First-principles data

Calculations on the recoil ejection of GaF2 from the surface of amorphous InGaZnO4 bearing OH, reconstructed and then loaded with 6.9 HF per square nanometre (T = 0 K, supercell area 1.16 nm², one trajectory following a 11.92 eV outward normal recoil of the whole GaF2 species, with its Ga atom 1.08 Å deeper than the topmost atom and 2 Ga–O bonds to the surface) with r2SCAN molecular dynamics (remark: a learned potential made the glass) yield a spin magnetic moment within the atom-centered spheres of the GaF2 at 151.3 fs into the trajectory of 0.57 μB.